Pd6AgYO8 (Pm-3, #200), neutral O interstitial (O_i), 32-atom cell, from the pure elements
functional: vdW-DF-cx
remark: doubtful: it includes the strain energy of another functional's geometry
formation enthalpy: 2.06 eV

InGa2AlS6 (C2/c), (001) surface, 9.3 Å film
functional: SCAN+rVV10
electron affinity χ: 4.79 eV

SnAg2BeS4 (I-42m, #121), Ga substitutional on Sn (Ga_Sn), 1 in 4
functional: r2SCAN+D3(BJ)+SOC
remark: doubtful: it includes the strain energy of another functional's geometry
substitution energy E_sub: -0.42 eV

D022 VAl3 (I4/mmm)
functional: HSE12s
near-Fermi-level density of states (DOS, window half-width ≈ 0.4 eV): 0.204 states/eV per atom

Cu2CdGeS3Te (Cm)
functional: DFT-PBEsol
remark: without LO-TO splitting
highest optical phonon frequency at Γ: 350 cm-1

Co2TmGe2 (I4/mmm, #139)
functional: DFT-PBEsol
near-Fermi-level density of states (DOS, window half-width ≈ 0.2 eV): 1.969 states/eV per atom
degree of spin polarisation around E_F: -73.49 %
largest atomic spin magnetic moment: 1.378 μB

stannite InZn2CuS4
functional: DFT-HSE06
V/N: 20.7 Å3/atom

Ti4Co (I4/m)
functional: DFT-r2SCAN
near-Fermi-level density of states (DOS, window half-width ≈ 0.2 eV): 1.195 states/eV per atom

MnNi3TeSe3 (R3m)
functional: DFT-r2SCAN
V/N: 19.7 Å3/atom

Ge11Si (R3, #146), neutral Si vacancy (V_Si), 48-atom cell, Si-rich
functional: DFT-r2SCAN
remark: doubtful
formation enthalpy: 2.64 eV

SnTa4C2As (P-6m2, #187), neutral C vacancy (V_C), 32-atom cell
functional: DFT-PBEsol
near-Fermi-level density of states (DOS, window half-width ≈ 0.4 eV): 0.393 states/eV per atom

Pt5S5Se3Te2 (P3m1, #156), neutral Te vacancy (V_Te) (site 2 of 2), 45-atom cell
functional: r2SCAN+D3(BJ)-ATM
near-Fermi-level density of states (DOS, window half-width ≈ 0.4 eV): 0.246 states/eV per atom

GaInPd12W2 (I4/mmm, #139)
functional: r2SCAN-L
V/N: 15.4 Å3/atom

NiRu2B2 (P4/mbm, #127), neutral Ru vacancy (V_Ru), 40-atom cell, from the pure elements
functional: DFT-HSE06
remark: doubtful: it includes the strain energy of another functional's geometry
formation enthalpy: 1.50 eV

Nb2Ta2As5P3 (Cm, #8), neutral As vacancy (V_As) (next to 2 Nb, 3 P and 1 Ta), 36-atom cell, from the pure elements
functional: DFT-r2SCAN
formation enthalpy: 3.02 eV

(1 1 0)-oriented PdRu3Zr2Si3 surface (Amm2, #38), 7.1 Å film
functional: HSE12
calculated band gap E_g: 0.00 eV

ZnCuPtSr (R3m, #160), neutral Zn-on-Pt antisite defect (Zn_Pt), 32-atom cell
functional: DFT-PBEsol
near-Fermi-level density of states (DOS, window half-width ≈ 0.4 eV): 0.389 states/eV per atom

(1 0 0)-oriented CuGdOSe surface (P4/nmm, #129), 3.9 Å film
functional: DFT-PBEsol
E_surf: 0.75 J/m²

D022 Ga3Hf (I4/mmm, #139), In substitutional on Ga (In_Ga) (site 2 of 2), 1 in 27
functional: r2SCAN+SOC
near-Fermi-level density of states (DOS, window half-width ≈ 0.4 eV): 0.253 states/eV per atom

(0 1 0)-oriented Sn5PbSe6 surface (C2/m, #12), 12.7 Å film
functional: DFT-PBEsol
valence band maximum below the vacuum level: 4.62 eV

LiNa5O6 (R32, #155)
functional: DFT-HSE06
calculated band gap E_g: 3.66 eV

BeAg2SnSe4 (I-4), (100) surface, 11.8 Å film
functional: DFT-HSE06
remark: doubtful: it includes the strain energy of another functional's geometry
E_surf: 0.78 J/m²

AgRuZrSc (P4mm, #99), neutral Ru vacancy (V_Ru), 32-atom cell, from the pure elements
functional: DFT-r2SCAN
formation enthalpy: 2.11 eV

Ti3Sn (Pm-3m), Gd substituting for Ti, 1 in 24
functional: DFT-PBEsol
a: 4.139 angstrom
average distance from the dopant site to its 12 nearest neighbors: 3.010 angstrom
ΔV_atom/V_atom: 1.959 %

In4Ga4P3As5 (P3m1), Si substituting for Ga (site 3 of 4), 1 in 12
functional: WC
remark: doubtful: it includes the strain energy of another functional's geometry
substitution energy E_sub: 1.15 eV

Ga7Ni5Sc (Imm2, #44)
functional: DFT-r2SCAN
remark: doubtful: the average over energy may be far from the value at the Fermi level itself, and can even change the other way
near-Fermi-level density of states (DOS, window half-width ≈ 0.4 eV): 0.470 states/eV per atom

AlTa2ZrC2 (P63/mmc, #194), Nb substitutional on Zr (Nb_Zr), 1 in 8
functional: MS0
remark: doubtful: it includes the strain energy of another functional's geometry
substitution energy E_sub: 0.73 eV

Co3FeB4 (Pm, #6)
functional: DFT-PBEsol
near-Fermi-level density of states (DOS, window half-width ≈ 0.4 eV): 0.658 states/eV per atom
degree of spin polarisation around E_F: -27.05 %
shear modulus (VRH average): 157.0 GPa
Hill-averaged Young's modulus: 405.6 GPa
largest atomic spin magnetic moment: 0.837 μB
ν (Hill average): 0.292

(1 1 0)-oriented Ru5NbTi4 surface (P4/mmm, #123), 6.5 Å film
functional: r2SCAN+SOC
work function φ: 4.59 eV

(1 1 1)-oriented L12 Ni3Ge surface, 8.1 Å film
functional: DFT-PBEsol
work function φ: 4.97 eV

Ir2CoGe4, (110) film, about 10 Å thick (on the ordered crystal's own axes)
functional: DFT-PBEsol
a: 6.139 angstrom
b: 6.145 angstrom
average distance from each atom to its closest neighbor: 2.319 angstrom
vertical height h between the lowest and highest atoms: 8.944 angstrom

Al3Cu2CoZrSc2 (Amm2, #38), neutral Cu-on-Sc antisite defect (Cu_Sc), 36-atom cell, from the pure elements
functional: DFT-HSE06
remark: doubtful: it includes the strain energy of another functional's geometry
formation enthalpy: 1.78 eV